1. sapphire (Al2O3), Ir substituting for Al, charge +2, spin 1, about C1 symmetry, nucleus: Ir with 6 O at 1.87 to 1.98 Å, part of the defect and with the most spin: DD-PBE0 on HSE06 geometries integrated spin magnetization in the atom's Voronoi volume 1.272 electrons
2. o-HfO2 (Pca21, No. 29), pair made of Mg substituting for Hf and C substituting for O, charge +1, spin 1/2, on the O site with 3 Hf at a mean 2.10 Å, about C1 symmetry, nucleus: Hf with 7 O at 2.10 to 2.29 Å, 2.99 Å from the atom with the most spin: PBEsol on HSE06 geometries (remark: the electron may be partly the host's own) integrated spin magnetization in the atom's Voronoi volume 0.013 electrons
3. Si, pair made of Cr in an interstitial position and a substitutional Sn atom, charge +1, spin 5/2, about C2v symmetry, nucleus: Sn with 4 Si at 2.52 to 2.61 Å and 1 Cr at 2.84 Å, part of the defect, 2.84 Å from the atom with the most spin: DD-PBE0 on HSE06 geometries integrated spin magnetization in the atom's Voronoi volume 0.059 electrons
4. hexagonal La2O3 (P-3m1, No. 164), Zn substituting for La, charge +2, spin 3/2, about C3v symmetry, nucleus: La with 7 O at 2.30 to 2.70 Å, 2.7 Å from the atom with the most spin, mean of 3 alike: DD-PBE0 on HSE06 geometries (remark: a lower, rearranged state exists; the ground state is unsure) integrated spin magnetization in the atom's Voronoi volume 0.012 electrons
5. 4H-SiC (P63mc), C on Si's site next to Cl on C's site, 4H polytype, charge +2, spin 1/2, on the hexagonal site of Si and the quasi-cubic site of C, about Cs symmetry, nucleus: Si with 4 C at 1.90 to 1.98 Å, 3.2 Å from the atom with the most spin: DD-PBE0 on HSE06 geometries integrated spin magnetization in the atom's Voronoi volume 0.041 electrons
6. GaP, pair made of the P vacancy and Si substituting for Ga, charge +1, spin 1/2, about Cs symmetry, nucleus: Si with 3 P at 2.29 Å, part of the defect and with the most spin: r²SCAN on HSE06 geometries (remark: this charge is never the stable one) integrated spin magnetization in the atom's Voronoi volume 0.376 electrons
7. HfZrO4 (Pc, No. 7), pair made of Ta substituting for Hf and N substituting for O, polar orthorhombic phase, Hf and Zr in alternate (001) planes, charge -1, spin 1/2, on the O site with 2 Hf and 2 Zr at a mean 2.19 Å, about C1 symmetry, nucleus: Zr with 6 O at 2.07 to 2.28 Å and 1 N at 2.09 Å, 3.42 Å from the atom with the most spin: PBEsol on HSE06 geometries integrated spin magnetization in the atom's Voronoi volume 0.012 electrons
8. HfSiO4 (I41/amd, No. 141), pair made of Y substituting for Hf and F substituting for O, charge -1, spin 1/2, about Cs symmetry, nucleus: F with 1 Si at 1.95 Å, 1 Hf at 2.34 Å and 1 Y at 2.34 Å, part of the defect, 1.95 Å from the atom with the most spin: hybrid DFT (HSE06) (remark: this charge is never the stable one) integrated spin magnetization in the atom's Voronoi volume 0.000 electrons
9. beta-Si3N4, Rh in an interstitial position, charge +1, spin 1, about S6 symmetry, nucleus: Si with 4 N at 1.72 to 1.76 Å, 3.47 Å from the atom with the most spin, mean of 6 alike: r²SCAN on HSE06 geometries integrated spin magnetization in the atom's Voronoi volume 0.002 electrons
10. zinc-blende GaAs (F-43m), As on Ga's site next to Te on As's site, charge 0, spin 1/2, about C3v symmetry, nucleus: Ga with 4 As at 2.45 to 2.46 Å, 8.11 Å from the atom with the most spin, mean of 6 alike: hybrid DFT (HSE06) integrated spin magnetization in the atom's Voronoi volume 0.006 electrons, net s-electron spin within the atom's projector augmented-wave sphere 0.003 electrons, p contribution to the site's PAW-sphere spin magnetisation 0.002 electrons
11. Si2N2O (Cmc21, No. 36), Cr substituting for Si, charge -1, spin 3/2, about C1 symmetry, nucleus: Si with 1 O at 1.63 Å and 3 N at 1.67 to 1.74 Å, 3.06 Å from the atom with the most spin: r²SCAN on HSE06 geometries integrated spin magnetization in the atom's Voronoi volume 0.009 electrons
12. cubic Y2O3 (Ia-3, No. 206), pair made of N substituting for O and Ca substituting for Y, charge +1, spin 1/2, on the Y site with 6 O at a mean 2.28 Å, about C1 symmetry, nucleus: O with 4 Y at 2.22 to 2.35 Å, 3.01 Å from the atom with the most spin: r²SCAN on HSE06 geometries integrated spin magnetization in the atom's Voronoi volume 0.008 electrons